[binary-encounter-Bethe (BEB) theory on G0W0 levels//ωB97X-D3(BJ)] gaseous O3, name: ozone (remark: not checked against measurements; spin-contaminated): total electron ionization cross section at 15 eV = 0.190 Å², total electron ionization cross section at 20 eV = 0.777 Å², total electron ionization cross section at 30 eV = 2.09 Å², total electron ionization cross section at 50 eV = 3.57 Å², total electron ionization cross section at 70 eV = 4.18 Å², total electron ionization cross section at 100 eV = 4.43 Å²
[binary-encounter-Bethe (BEB) theory on G0W0 levels//ωB97X-D3(BJ)] gaseous BrF3, name: bromine trifluoride (remark: not checked against measurements): total electron ionization cross section at 15 eV = 0.190 Å², total electron ionization cross section at 20 eV = 1.24 Å², total electron ionization cross section at 30 eV = 3.43 Å², total electron ionization cross section at 50 eV = 5.78 Å², total electron ionization cross section at 70 eV = 6.74 Å², total electron ionization cross section at 100 eV = 7.12 Å²
[binary-encounter-Bethe (BEB) theory on G0W0 levels//ωB97X-D3(BJ)] gaseous BF(OH)2, name: fluorodihydroxyborane (remark: not checked against measurements): total electron ionization cross section at 15 eV = 0.165 Å², total electron ionization cross section at 20 eV = 1.13 Å², total electron ionization cross section at 30 eV = 3.14 Å², total electron ionization cross section at 50 eV = 5.27 Å², total electron ionization cross section at 70 eV = 6.10 Å², total electron ionization cross section at 100 eV = 6.40 Å²
[binary-encounter-Bethe (BEB) theory on G0W0 levels//ωB97X-D3(BJ)] gaseous TiF4(NH3), name: amminetetrafluorotitanium (remark: not checked against measurements): total electron ionization cross section at 15 eV = 0.147 Å², total electron ionization cross section at 20 eV = 1.92 Å², total electron ionization cross section at 30 eV = 5.28 Å², total electron ionization cross section at 50 eV = 8.81 Å², total electron ionization cross section at 70 eV = 10.3 Å², total electron ionization cross section at 100 eV = 11.0 Å²
[binary-encounter-Bethe (BEB) theory on G0W0 levels//ωB97X-D3(BJ)] gaseous WHF5, name: pentafluorohydridotungsten (remark: not checked against measurements): total electron ionization cross section at 15 eV = 0.102 Å², total electron ionization cross section at 20 eV = 1.42 Å², total electron ionization cross section at 30 eV = 4.59 Å², total electron ionization cross section at 50 eV = 7.96 Å², total electron ionization cross section at 70 eV = 9.45 Å², total electron ionization cross section at 100 eV = 10.2 Å²
[binary-encounter-Bethe (BEB) theory on G0W0 levels//ωB97X-D3(BJ)] gaseous TaF5(NHMe2), name: (dimethylamine)pentafluorotantalum (remark: not checked against measurements): total electron ionization cross section at 15 eV = 0.308 Å², total electron ionization cross section at 20 eV = 3.25 Å², total electron ionization cross section at 30 eV = 8.80 Å², total electron ionization cross section at 50 eV = 14.5 Å², total electron ionization cross section at 70 eV = 16.7 Å², total electron ionization cross section at 100 eV = 17.4 Å²